First-principles data

| compound | symmetry | functional | result |
|---|---|---|---|
| Ge1 La1 O1 Pt1 | P4/nmm | DFT (r2SCAN) | size of the O NMR quadrupolar coupling CQ 0.175 MHz; max. NQR freq. (O) 0.052 MHz |
| In4As3S | I-42m | r2SCAN+rVV10 | size of the S NMR quadrupolar coupling CQ 0.556 MHz; max. NQR freq. (S) 0.278 MHz |
| Cu4 Sc1 Ti2 | I4/mmm | DFT (r2SCAN) | size of the Ti NMR quadrupolar coupling CQ 13.4 MHz; max. NQR freq. (Ti) 2.88 MHz |
| B2 Ba2 O6 V1 | C2/m | r2SCAN+U | size of the V NMR quadrupolar coupling CQ 1.92 MHz; max. NQR freq. (V) 0.410 MHz; Vzz(B) 2.63 ×10²¹ V/m²; ηQ(B) 0.00; size of the B NMR quadrupolar coupling CQ 2.58 MHz; max. NQR freq. (B) 1.29 MHz |
| SrCa2Ti2O7 | P42/mnm | DFT (r2SCAN) | size of the Ca NMR quadrupolar coupling CQ 2.13 MHz; max. NQR freq. (Ca) 0.423 MHz; Vzz(Ti) -1.24 ×10²¹ V/m²; ηQ(Ti) 0.91; size of the Ti NMR quadrupolar coupling CQ 7.43 MHz; max. NQR freq. (Ti) 1.45 MHz |
| Ge1 Ir4 Ti1 Zn2 | P4/mmm | DFT (r2SCAN) | size of the Ge NMR quadrupolar coupling CQ 3.01 MHz; max. NQR freq. (Ge) 0.501 MHz |
| ordered K0.5Na0.5OH | I4/mcm | DFT (r2SCAN) | size of the Na NMR quadrupolar coupling CQ 3.25 MHz; max. NQR freq. (Na) 1.62 MHz; Vzz(O) 14.1 ×10²¹ V/m²; ηQ(O) 0.02; size of the O NMR quadrupolar coupling CQ 8.73 MHz; max. NQR freq. (O) 2.62 MHz |
| CsSnI2Br perovskite | P4/mmm | r2SCAN+rVV10 | size of the Br NMR quadrupolar coupling CQ 191 MHz; max. NQR freq. (Br) 95.5 MHz |
| Ca2 Pd1 Pt8 Sr1 | R-3m | DFT (r2SCAN) | size of the Ca NMR quadrupolar coupling CQ 0.284 MHz; max. NQR freq. (Ca) 0.061 MHz; Vzz(Pd) -8.75 ×10²¹ V/m²; ηQ(Pd) 0.00; size of the Pd NMR quadrupolar coupling CQ 140 MHz; max. NQR freq. (Pd) 41.9 MHz |
| Al3 Co1 Hf3 Ni2 | P-62m | DFT (r2SCAN) | size of the Co NMR quadrupolar coupling CQ 20.3 MHz; max. NQR freq. (Co) 4.34 MHz; Vzz(Ni) 5.87 ×10²¹ V/m²; ηQ(Ni) 0.00; size of the Ni NMR quadrupolar coupling CQ 23.0 MHz; max. NQR freq. (Ni) 11.5 MHz |
| CrCl3·6H2O | R-3c | r2SCAN+U+rVV10 | size of the O NMR quadrupolar coupling CQ 9.07 MHz; max. NQR freq. (O) 2.61 MHz; Vzz(Cl) -4.91 ×10²¹ V/m²; ηQ(Cl) 0.46; size of the Cl NMR quadrupolar coupling CQ 9.70 MHz; max. NQR freq. (Cl) 5.01 MHz |
| Mg1 Ni2 O4 | Pbcm | r2SCAN+U | size of the Ni NMR quadrupolar coupling CQ 7.02 MHz; max. NQR freq. (Ni) 3.66 MHz |
| RbNaTlBi | R3m | r2SCAN+rVV10 | size of the Bi NMR quadrupolar coupling CQ 71.9 MHz; max. NQR freq. (Bi) 12.0 MHz |
| Al1 La1 Ni3 Zn1 | P2/m | DFT (r2SCAN) | size of the Zn NMR quadrupolar coupling CQ 17.6 MHz; max. NQR freq. (Zn) 5.26 MHz; Vzz(Al) 2.33 ×10²¹ V/m²; ηQ(Al) 0.30; size of the Al NMR quadrupolar coupling CQ 8.27 MHz; max. NQR freq. (Al) 2.44 MHz |
| F5 Ga1 Mg1 | P212121 | DFT (r2SCAN) | size of the Ga NMR quadrupolar coupling CQ 13.2 MHz; max. NQR freq. (Ga) 7.54 MHz |
| BaCuSn2 | Cmcm | DFT (r2SCAN) | size of the Cu NMR quadrupolar coupling CQ 4.97 MHz; max. NQR freq. (Cu) 2.83 MHz |